Simulation summary

At the ωB97M-V/SMD//B3LYP-D4 with no outer waters level, the aqueous conversion of C4H5O5⁻ (singlet, closed by a hydrogen bond from an acidic OH to another of its oxygens, protonated at alcohol O and carboxyl O) to C4H5O5⁻ (singlet, protonated at alcohol O and carboxyl O) (ligand, in any protonation state: L-malate) (remark: not checked against measurements) shows a standard Gibbs free energy change at 25 °C of 13.6 kJ mol⁻¹.
At the LC-ωPBE-D3(BJ)/SMD//B3LYP-D4 with no outer waters level, the aqueous conversion of [Co(HPO4)(H2O)5]⁺ (octahedral, singlet, ligand bound by 1 phosphoryl O, protonated at phosphoryl O) to [Co(H2PO4)(OH)(H2O)4]⁺ (octahedral, singlet, ligand bound by 1 phosphoryl O, protonated at phosphoryl O ×2) (balanced by liquid water; ligand, in any protonation state: phosphate) (remark: not checked against measurements) shows a standard Gibbs free energy change at 25 °C of -9.0 kJ mol⁻¹.
At the PBE0-D3(BJ)/SMD//B3LYP-D4 with no outer waters level, the aqueous conversion of [Co(C4H4O5)(H2O)3] (octahedral, quartet, ligand bound by 1 alcohol OH and 2 carboxyl O, protonated at coordinated alcohol O) to [Co(C4H4O5)(H2O)5] (octahedral, quartet, ligand bound by 1 carboxyl O, protonated at alcohol O) (balanced by liquid water; ligand, in any protonation state: L-malate) (remark: not checked against measurements) shows a standard Gibbs free energy change at 25 °C of 10.1 kJ mol⁻¹.
At the ωB97M-V/SMD//B3LYP-D4 with 12 explicit outer waters and a learned potential's vibrations level, the aqueous conversion of [Hf(NH3)(OH)2(H2O)5]²⁺ (dodecahedral, singlet) to [Hf(NH3)(OH)2(H2O)4]²⁺ (capped trigonal prismatic, singlet) (water gained or lost referenced to the liquid) (remark: not checked against measurements; unsure by about 10 kJ/mol) shows a standard Gibbs free energy change at 25 °C of 19.0 kJ mol⁻¹.
According to PBE0-D3(BJ)/SMD//B3LYP-D4 with no outer waters, the aqueous conversion of [ZrCl2(H2O)6]²⁺ (dodecahedral, singlet) to [ZrCl2(H2O)5]²⁺ (pentagonal bipyramidal, singlet) (water gained or lost referenced to the liquid) (remark: not checked against measurements) has a standard Gibbs free energy change at 25 °C of -2.8 kJ mol⁻¹.
According to ωB97M-V/SMD//B3LYP-D4 with 12 explicit outer waters and a learned potential's vibrations, the aqueous conversion of [Ce(OH)(H2O)8]²⁺ (capped square antiprismatic, doublet) to [Ce(OH)(H2O)7]²⁺ (square antiprismatic, doublet) (balanced by liquid water) (remark: not checked against measurements; unsure by about 10 kJ/mol) has a standard Gibbs free energy change at 25 °C of 1.0 kJ mol⁻¹.
According to PBE0-D3(BJ)/SMD//B3LYP-D4 with no outer waters, the aqueous conversion of [Ba(C5H7O2)(H2O)7]⁺ (distorted tricapped trigonal prismatic, singlet, ligand bound by 2 carbonyl O) to [Ba(C5H7O2)(H2O)5]⁺ (capped octahedral, singlet, ligand bound by 2 carbonyl O) (balanced by liquid water; ligand, in any protonation state: acetylacetonate) (remark: not checked against measurements) has a standard Gibbs free energy change at 25 °C of -5.1 kJ mol⁻¹.
According to ωB97M-V/SMD//B3LYP-D4 with no outer waters, the aqueous conversion of [Hg(NH3)3(H2O)2]²⁺ (trigonal bipyramidal, singlet) to [Hg(NH3)3(H2O)]²⁺ (tetrahedral, singlet) (water gained or lost referenced to the liquid) (remark: not checked against measurements) has a standard Gibbs free energy change at 25 °C of -5.1 kJ mol⁻¹.
According to r2SCAN-D4/SMD//B3LYP-D4 with no outer waters, the aqueous conversion of [Cu(HO2)(OH)(H2O)3] (square pyramidal, doublet, ligand bound by 1 O, protonated at O) to [Cu(HO2)(OH)(H2O)2] (square planar, doublet, ligand bound by 1 O, protonated at O) (balanced by liquid water; ligand, in any protonation state: peroxide) (remark: not checked against measurements) has a standard Gibbs free energy change at 25 °C of 2.5 kJ mol⁻¹.
At the ωB97M-V/SMD//B3LYP-D4 with no outer waters level, the aqueous conversion of [Zn(CH3O3S)(H2O)5]⁺ (octahedral, singlet, ligand bound by 1 sulfuryl O) to [Zn(CH3O3S)(H2O)4]⁺ (trigonal bipyramidal, singlet, ligand bound by 1 sulfuryl O) (balanced by liquid water; ligand, in any protonation state: methanesulfonate) (remark: not checked against measurements) shows a standard Gibbs free energy change at 25 °C of 9.9 kJ mol⁻¹.
According to PBE0-D3(BJ)/SMD//B3LYP-D4 with no outer waters, the aqueous conversion of [SiO(H2SiO4)(H3SiO4)(OH)]²⁻ (tetrahedral, singlet, ligand bound by 2 O, protonated at O ×5) to [Si(H2SiO4)(H3SiO4)(OH)3]²⁻ (trigonal bipyramidal, singlet, ligand bound by 2 O, protonated at O ×5) (balanced by liquid water; ligand, in any protonation state: silicate) (remark: not checked against measurements) has a standard Gibbs free energy change at 25 °C of 32.8 kJ mol⁻¹.
According to r2SCAN-D4/SMD//B3LYP-D4 with no outer waters, the aqueous conversion of [Co(H2O)6]³⁺ (octahedral, singlet) to [Co(H2O)6]³⁺ (octahedral, quintet) (remark: not checked against measurements) has a standard Gibbs free energy change at 25 °C of 40.2 kJ mol⁻¹.
According to ωB97M-V/SMD//B3LYP-D4 with no outer waters, the aqueous conversion of [Hg(C5H7O2)(H2O)]⁺ (linear, singlet, ligand bound by 1 C) to [Hg(C5H7O2)(H2O)3]⁺ (seesaw, singlet, ligand bound by 1 C) (balanced by liquid water; ligand, in any protonation state: acetylacetonate) (remark: not checked against measurements) has a standard Gibbs free energy change at 25 °C of 3.6 kJ mol⁻¹.
At the LC-ωPBE-D3(BJ)/SMD//B3LYP-D4 with no outer waters level, the aqueous conversion of [In(C6H8N3O2)(H2O)3]²⁺ (octahedral, singlet, ligand bound by 1 amine N, 1 carboxyl O and 1 ring N, protonated at ring N) to [In(C6H8N3O2)(H2O)4]²⁺ (pentagonal bipyramidal, singlet, ligand bound by 1 amine N, 1 carboxyl O and 1 ring N, protonated at ring N) (balanced by liquid water; ligand, in any protonation state: L-histidinate) (remark: not checked against measurements) shows a standard Gibbs free energy change at 25 °C of 20.4 kJ mol⁻¹.
According to ωB97M-V/SMD//B3LYP-D4 with no outer waters, the aqueous conversion of [Hf(C3H6NO2)(OH)3(H2O)] (distorted octahedral, singlet, ligand bound by 1 amine N and 1 carboxyl O) to [Hf(C3H7NO2)(OH)4(H2O)] (octahedral, singlet, ligand bound by 1 carboxyl O, protonated at amine N) (balanced by liquid water; ligand, in any protonation state: L-alaninate) (remark: not checked against measurements) has a standard Gibbs free energy change at 25 °C of 17.1 kJ mol⁻¹.
According to LC-ωPBE-D3(BJ)/SMD//B3LYP-D4 with no outer waters, the aqueous conversion of [Fe(C2H8N2)(H2O)4]²⁺ (octahedral, quintet, ligand bound by 2 amine N) to [Fe(C2H8N2)(H2O)5]²⁺ (octahedral, quintet, ligand bound by 1 amine N) (balanced by liquid water; ligand, in any protonation state: ethylenediamine) (remark: not checked against measurements) has a standard Gibbs free energy change at 25 °C of 41.0 kJ mol⁻¹.
According to ωB97M-V/SMD//B3LYP-D4 with no outer waters, the aqueous conversion of [CeF2(H2O)6]⁺ (dodecahedral, doublet) to [CeF2(H2O)4]⁺ (octahedral, doublet) (water gained or lost referenced to the liquid) (remark: not checked against measurements) has a standard Gibbs free energy change at 25 °C of -0.7 kJ mol⁻¹.
According to PBE0-D3(BJ)/SMD//B3LYP-D4 with no outer waters, the aqueous conversion of [Ti(C2O4)2(OH)2]²⁻ (distorted octahedral, singlet, ligand bound by 4 carboxyl O) to [TiO(C2O4)2(H2O)2]²⁻ (pentagonal bipyramidal, singlet, ligand bound by 4 carboxyl O) (balanced by liquid water; ligand, in any protonation state: oxalate) (remark: not checked against measurements) has a standard Gibbs free energy change at 25 °C of 40.1 kJ mol⁻¹.